Calculated properties

| compound | space group | method | electronic DOS in a window of about ±0.4 eV centered on the Fermi energy [states/eV per atom] | spin polarisation near the Fermi level [%] | largest atomic spin magnetic moment [μB] |
|---|---|---|---|---|---|
| VTeSe4 | C2/m | r2SCAN+D3(BJ) | 0.304 | 49.32 | 1.596 |